Simulation summary

Formula & Space group & Case & Theory & Ionisation energy [eV] \\
\hline
ordered Ga0.8Al0.2As & No. 44 & (100) surface plane, 6.0 Å thick film & PBEsol & 5.1 \\